Simulation summary

* hexagonal VPBr [P63mc], 2D sheet, thickness 1 layer: PBE+D3(BJ) (remark: doubtful) work function 4.1 eV
* tetragonal CsTlClBr [P4mm], (110) surface, slab thickness = 13.7 Å: GGA-PBEsol electron affinity 2.0 eV
* orthorhombic Ga2Al3P2As3 [Imm2]: GGA-PBEsol (remark: without LO-TO splitting) highest zone-center phonon frequency 428 cm-1
* A-type lutetium(III) oxide [P-3m1], (0001) surface, slab thickness = 5.7 Å: GGA-PBEsol mean distance to the nearest neighbour 2.228 Å, distance between the film's outermost nuclei 4.163 Å, shortest distance between two atoms 2.158 Å
* rhombohedral Ba2SrWO6 [R-3]: HSE06@PBE calculated widest gap near the Fermi level 4.795 eV, calculated gap between filled and empty levels 4.795 eV
* monoclinic MgZn3SSeTe2 [Pm]: GGA-PBEsol hole mass (harmonic mean over directions) 0.309 m_e, energy of mixing from Mg4SSeTe2 and Zn4SSeTe2 in the Pm structure 19.42 meV/atom
* C11b tungsten silicide, (001) surface, slab thickness = 11.7 Å: GGA-PBEsol mean distance to the nearest neighbour 2.556 Å, distance between the film's outermost nuclei 10.27 Å, shortest distance between two atoms 2.527 Å
* tetragonal strontium hydride bromide [P4/nmm]: r²SCAN hole mass (harmonic mean over directions) 0.778 m_e
* zinc telluride, neutral oxygen interstitial defect (O_i), 32-site supercell, all Δμ = 0 relative to the elemental phases: SevenNet-l3i5 (machine-learned potential) formation energy -0.2 eV
* trigonal boron monoarsenide [P3m1], 2D sheet, 3 ML: rev-vdW-DF2 ionization energy 5.1 eV
* triclinic Zr3CN2 [P-1]: GGA-PBE density of states within about 0.4 eV of the Fermi level 0.287 states/eV per atom
* orthorhombic Li3NbTe2S2 [Cmm2]: GGA-PBEsol mean distance from Te to its 4 nearest neighbours 2.777 Å
* geikielite (magnesium metatitanate) [R-3], (0001) surface, slab thickness = 18.5 Å: GGA-PBE calculated smallest direct gap 3.600 eV; vs experiment: bulk MgTiO3 (R-3): band gap = 3.7 eV (298 K)
* 15R-SiC [R3m], neutral C interstitial, 40-atom cell, C-rich: SevenNet-0 (machine-learned potential) formation energy 3.9 eV
* tetragonal Ga2AlSb3 [I-4m2], (100) surface, slab thickness = 8.8 Å: r²SCAN mean distance to the nearest neighbour 2.650 Å, distance between the film's outermost nuclei 7.141 Å, shortest distance between two atoms 2.631 Å
* ZrSnSSe3 [P3m1]: LDA calculated widest gap near the Fermi level 0.227 eV, calculated gap between filled and empty levels 0.227 eV